Calculations on Ba2CoAu in R3m (on the lattice of Ba2IrAu) with DFT (LDA) yield a density of states N(E) averaged over approximately E_F ± 0.2 eV of 1.558 states/eV per atom, a spin polarisation near the Fermi level of -50.08 % and a largest on-site spin moment of 1.273 μ_B.

With SCAN, we obtain for Co1 Cu2 Se3 in Pmmn (remark: doubtful: it includes the strain energy of another functional's geometry) an E_form of -0.10 eV per atom.

With PBEsol+SOC, we obtain for Co2 P2 Ti1 in I4/mmm (constrained to the ZrCo2P2 lattice) a magnetization M of 0.21 μ_B/atom.

With DFT (r2SCAN), we obtain for Ag2 Ga1 In1 S4 in P-3m1 an E_form of -0.49 eV per atom.

With DFT (PBEsol), we obtain for Ni1 Sr3 in P6_322 a calculated band gap E_g of 0.00 eV.

With DFT (PBEsol), we obtain for Ge3 Mn2 Pt1 Sc3 in Amm2 (↑↓↑↓ spin stacking of (010) planes) a density of states N(E) averaged over approximately E_F ± 0.2 eV of 0.951 states/eV per atom, a largest on-site spin moment of 2.392 μ_B and an energy relative to the FM-initialized state of 33.81 meV per Mn atom.

With DD-RSH-CAM, we obtain for Al7 As4 Sb3 in R3 (uniaxial strain ∥ [0001]: +0.8%) a calculated minimum vertical band gap of 2.388 eV.

With EAM (force field), we obtain for Au5 Cu4 Pd1 in Cmmm a polycrystalline shear modulus in the Voigt-Reuss-Hill approximation of 35.03 GPa, an E_Hill of 97.04 GPa, an isotropic Poisson ratio (VRH) of 0.385, a polycrystalline longitudinal sound velocity of 3.516 km/s, a speed of sound (shear waves, polycrystal) of 1.521 km/s and a Θ_D (elastic) of 208.6 K.

Calculations on MgGa2HfO6 in R3 (-1.5% uniaxial strain along [0001]) with hybrid DFT (HSE06) yield a calculated band gap E_g of 5.56 eV.

With mBEEF, we obtain for Al2 S1 Te2 in Imm2 a mean atomic volume of 30.5 A^3/atom.

Calculations on Al6 Cu1 Ni2 Pt3 in Cmmm (-2.25% biaxial strain in (001), no Poisson relaxation) with PET-OMat-S (machine-learned potential) yield an E_strain of 15.08 meV atom⁻¹ and a half-trace of the in-plane stress tensor (compression negative) of -8.278 GPa.

Calculations on La1 O4 Rb2 Y1 in P2/m with DFT (r2SCAN) yield a B_0 of 79 GPa.

With DFT (PBEsol), we obtain for Co1 Mn2 Pd3 Pt2 in Amm2 (20 GPa) an a of 3.686 angstrom, a lattice parameter b of 7.459 angstrom, a c of 7.412 angstrom, a volumetric mass density of 14.31 g/cm3, a mean nearest-neighbour (NN) spacing of 2.572 angstrom and a shortest Pd–neighbor distance in the first coordination shell of 2.555 angstrom.

Calculations on TaMo3Ir2Co2 in Fmm2 with DFT (r2SCAN) yield a volumetric mass density of 14.32 g/cm3, a mean nearest-neighbour (NN) spacing of 2.640 angstrom, an a of 5.460 angstrom, a lattice parameter b of 7.614 angstrom, a c of 10.84 angstrom and an average Ir-site bond length (12 nearest neighbors) of 2.726 angstrom.

Calculations on Ge2SiC2 in Ima2 with DFT (r2SCAN) yield a calculated band gap E_g of 0.00 eV.

Calculations on S7 Se1 Sn4 Zn4 in P3m1 with r2SCAN+rVV10 yield a volumetric mass density of 4.181 g/cm3, a mean nearest-neighbour (NN) spacing of 2.454 angstrom, an a of 3.791 angstrom, a c of 33.18 angstrom and an average Sn-site bond length (3 nearest neighbors) of 2.638 angstrom.